Simulation summary

PBE0@PBE run on Ge3N4 (germanium nitride) (I-43d), +0.75% equibiaxial strain in (111) finished: theoretical band gap = 3.87 eV